Calculations on gaseous SeMe (name: methylselenium) with ωB97M-V without VV10//ωB97X-D3(BJ) (remark: not checked against measurements) yield an electronic contribution to the mean static polarizability of 6.24 Å³. Calculations on AlN (wurtzite), B content 8.33% of cation sites ((0001) film, in-plane biaxial strain -3%, a single quasi-random Al44B4N48 configuration) with DFT (LDA) (remark: not checked against measurements) yield an a-axis length of 2.954 Å and a unit-cell edge c of 4.961 Å. Calculations on a P-on-O substitution in monoclinic gallium(III) oxide (charge 0, spin 1/2, on the O site with 3 Ga at a mean 1.91 Å, about Cs symmetry, nucleus: Ga with 3 O at 1.83 to 1.84 Å and 1 P at 2.20 Å, 2.2 Å from the atom with the most spin) with PBEsol on HSE06 geometries (remark: this charge is never the stable one; the isotropic part lacks core polarization) yield a Fermi contact term for ⁶⁹Ga of -50.0 MHz and a Ga-69 dipolar hyperfine constant A_dip (A∥ = A_iso + 2A_dip) of 3.72 MHz. With PBEsol on HSE06 geometries, we obtain for an Au-on-Si substitution in alpha-quartz silicon dioxide in P3221 (charge -2, spin 1/2, about C1 symmetry, nucleus: O with 1 Si at 1.56 Å and 1 Au at 2.22 Å, 2.22 Å from the atom with the most spin) (remark: the sign means little, as η is near 1) a ¹⁷O quadrupolar coupling constant C_Q of -4.00 MHz.